r²SCAN with HSE06's shift run on amorphous Si79B16Ti5 oxide (remark: a learned potential made the glass) finished: optical constant n at 633 nm = 1.508
r²SCAN with HSE06's shift run on a-Ga18In11.5Hf5.4Sn3.4O61.8 (remark: a learned potential made the glass) finished: optical constant n at 633 nm = 2.003
r²SCAN with HSE06's shift run on non-crystalline (In2O3)0.524(ZnO)0.29(Ga2O3)0.089(SiO2)0.097 (remark: a learned potential made the glass) finished: optical constant n at 633 nm = 2.073
r²SCAN with HSE06's shift run on non-crystalline Si36H27B21N16 (density 2.413 g/cm³) (remark: a learned potential made the glass; this method failed a lab check: refractive index) finished: optical constant n at 633 nm = 3.083
r²SCAN with HSE06's shift run on non-crystalline (In2O3)0.542(Ga2O3)0.153(GeO2)0.305 (remark: a learned potential made the glass) finished: optical constant n at 633 nm = 2.033
r²SCAN with HSE06's shift run on non-crystalline (ZnO)0.75(Ga2O3)0.25 (remark: a learned potential made the glass) finished: optical constant n at 633 nm = 1.962
r²SCAN with HSE06's shift run on non-crystalline (SiO2)0.718(La2O3)0.205(Al2O3)0.077 (remark: a learned potential made the glass) finished: optical constant n at 633 nm = 1.720
r²SCAN with HSE06's shift run on a-Sn17.3Si8Al7.6Zr1.7O65.4 (remark: a learned potential made the glass) finished: optical constant n at 633 nm = 1.854
r²SCAN with HSE06's shift run on amorphous Sn73In16Ga11 oxide (remark: a learned potential made the glass) finished: optical constant n at 633 nm = 2.068
r²SCAN with HSE06's shift run on a-Zn24.3Ge11.1Al7.2O57.4 (remark: a learned potential made the glass) finished: optical constant n at 633 nm = 1.853
r²SCAN with HSE06's shift run on non-crystalline Si58H42 (density 1.776 g/cm³) (remark: a learned potential made the glass; this method failed a lab check: refractive index) finished: optical constant n at 633 nm = 3.033
r²SCAN with HSE06's shift run on amorphous Sn65In24Zn11 oxide (remark: a learned potential made the glass) finished: optical constant n at 633 nm = 2.082
r²SCAN with HSE06's shift run on amorphous Zn65Sn15Al13Ga7 oxide (remark: a learned potential made the glass) finished: optical constant n at 633 nm = 1.971
r²SCAN with HSE06's shift run on non-crystalline (ZnO)0.765(In2O3)0.093(SnO2)0.142 (remark: a learned potential made the glass) finished: optical constant n at 633 nm = 2.102
r²SCAN with HSE06's shift run on non-crystalline Si44C24N32 (at.%, density 2.489 g/cm³) (remark: a learned potential made the glass; this method failed a lab check: refractive index) finished: optical constant n at 633 nm = 2.484
r²SCAN with HSE06's shift run on amorphous Si65Mg28La7 oxide (remark: a learned potential made the glass) finished: optical constant n at 633 nm = 1.574